Simulation summary

r2SCAN+rVV10 predicts that Si(110) bearing one H per top Si atom, following adsorption of 2.4 HCl per nm² (1.25 nm² surface cell) (remark: a rebuilt layer, which a real surface needn't reach; from a provisional projection) has a mean ICOHP of the intact back bonds to Si before the modification (lifted surface Si bonded to 2 Cl of the added atoms) of -5.58 eV and a mean ICOHP of the intact back bonds to Si after the modification (lifted surface Si bonded to 2 Cl of the added atoms) of -5.58 eV.